Calculated properties

Crystal; Symmetry; Method; net magnetization [Bohr magnetons per atom]
cubic TaBr₃; Pm3̄m; r2SCAN+rVV10; 0.0
orthorhombic CaTi₂Ta₄N₁₀; Amm2; r²SCAN; 0.0
tetragonal ordered Zr₀.₅Ti₀.₅O₂; I4₁/a; r2SCAN+U; 0.0
RbPaO3; Pm-3m; r2SCAN+rVV10; 0.0
Ba7Hf4Nb2O19; I4/mmm; r²SCAN; 0.0
trigonal Co₇Ni₂; P3̄1m; r²SCAN; 1.6
Ca2ZnGeO5; Pnma; GGA-PBEsol; 0.0
monoclinic KBaBiWO₆; P2₁/m; r²SCAN; 0.0
monoclinic W₂MoZn₃Al₆; P2₁/m; r2SCAN+rVV10; 0.0
BeGa7Al7PbAs16; C2; HSE; 0.0
trigonal Sn₉Sb₆OSe₂; P31m; r²SCAN; 0.0
tetragonal SrRhZn; P4/nmm; r2SCAN+rVV10; 0.0
Cu18Co4Te15; P4mm; r²SCAN; 0.0
cubic Ba₂CdIn; Fm3̄m; r²SCAN; 0.0
cubic Ni(IO₃)₂; Pa3̄; r2SCAN+U; 0.2
pyrite-type PtBi₂; -; r2SCAN+rVV10; 0.0